Simulation summary

compound & symmetry & method & electronic density of states near the Fermi level (within about 0.4 eV) [states/eV per atom] \\
\hline
WGe₂ & I4/mmm & SOGGA & 0.270 \\